First-principles data

With RPBE on r2SCAN geometries, we obtain for Ge on Ta's site in amorphous Ta50C25N25 (mean over sites) (remark: not checked against measurements; a learned potential made the glass; only 2 sites gave a value; sites were chosen for an easy hop of the host's atom) a binding energy to a neighboring Ta vacancy (positive = attractive) of -0.41 eV, a migration barrier into a neighboring Ta vacancy of 0.14 eV and an Ea(vacancy hop) − Ea(Ta self-hop), from barrier difference minus vacancy binding of -0.38 eV.
With RPBE on r2SCAN geometries, we obtain for Au_Ta substitutional defect in amorphous Ir45Ta55 (average over sites) (remark: not checked against measurements; a learned potential made the glass; only 1 site gave a value; sites were chosen for an easy hop of the host's atom) a binding energy to a neighboring Ta vacancy (positive = attractive) of -0.04 eV and a migration barrier into a neighboring Ta vacancy of 0.06 eV.
Calculations on P_Ta substitutional defect in amorphous Ta50N32O18 (average over sites) with PBEsol on r2SCAN geometries (remark: not checked against measurements; a learned potential made the glass; some hops differ from the host atom's; sites were chosen for an easy hop of the host's atom) yield a binding energy to a neighboring Ta vacancy (positive = attractive) of -0.13 eV.
Calculations on Pt on Ta's site in amorphous Ta50Si20N30 (mean over sites) with PBEsol on r2SCAN geometries (remark: not checked against measurements; a learned potential made the glass; sites were chosen for an easy hop of the host's atom) yield a binding energy to a neighboring Ta vacancy (positive = attractive) of 0.16 eV.
Calculations on Sb on Ta's site in amorphous Ir45Ta55 (mean over sites) with PBEsol on r2SCAN geometries (remark: not checked against measurements; a learned potential made the glass; only 2 sites gave a value; sites were chosen for an easy hop of the host's atom) yield a binding energy to a neighboring Ta vacancy (positive = attractive) of 0.48 eV and a migration barrier into a neighboring Ta vacancy of 0.06 eV.
Calculations on Ga on Ta's site in amorphous Ta4N (mean over sites) with RPBE on r2SCAN geometries (remark: not checked against measurements; a learned potential made the glass; sites were chosen for an easy hop of the host's atom) yield a binding energy to a neighboring Ta vacancy (positive = attractive) of 0.03 eV, a migration barrier into a neighboring Ta vacancy of 0.41 eV and an Ea(vacancy hop) − Ea(Ta self-hop), from barrier difference minus vacancy binding of -0.40 eV.